Calculated properties

We ran r²SCAN+rVV10 on CsPt₂Bi₂ in #12 and found that its rigidity modulus is 15 GPa and its Young's modulus is 38 GPa.

We ran the Boltzmann equation for a metal (r²SCAN, scaled by Ziman's formula, with PBEsol's spin-orbit correction) on Hf3CdN in Cmcm and found that its phonon-limited resistivity at 77 K from the Ziman formula (r2SCAN, including any spin-orbit correction) is 7.92 μΩ cm.

When a (321)-oriented Co₉Si₄B₂ surface in #121 is calculated with r2SCAN, the surface energy is 2.45 J/m2.

We ran r2SCAN on NbMoGaC in #186 (spin-orbit: if heavy) and found that its phonon-limited resistivity at 300 K along the most conductive direction (r2SCAN, with any spin-orbit correction) is 27.63 μΩ cm, its ρ_max/ρ_min over directions (r2SCAN, SOC-corrected where applicable) is 3.69, its phonon-limited resistivity at 77 K from the Ziman formula (r2SCAN, including any spin-orbit correction) is 4.50 μΩ cm, its temperature coefficient of the phonon-limited resistivity at 300 K (r2SCAN, with any spin-orbit correction) is 0.412 % per K, its r2SCAN Drude scattering time τ of electrons at 300 K, including any SOC correction is 6.5 fs and its plasma frequency ωp (r²SCAN, with any spin-orbit correction) is 4.54 eV.